Computed values

At the r2SCAN+rVV10 level, a single F adatom on a WS$_{2}$ monolayer shows a distance to the nearest S atom (at the easiest hop's saddle) of 2.53 Å, a height above the clean surface's outermost atom (at the easiest hop's saddle) of 1.85 Å, a Bader charge (at the easiest hop's saddle) of -0.54 e and a magnitude of its Hirshfeld spin moment (at the easiest hop's saddle) of 0.35 μB. According to r2SCAN+rVV10, a single Ga adatom on monolayer 1T-ZrS2 (remark: may depend on the cell and k-mesh) has a distance to the nearest S atom (at the easiest hop's saddle) of 2.60 Å, a height above the clean surface's outermost atom (at the easiest hop's saddle) of 1.83 Å, a Bader charge (at the easiest hop's saddle) of 0.69 e and a magnitude of its Hirshfeld spin moment (at the easiest hop's saddle) of 0.00 μB.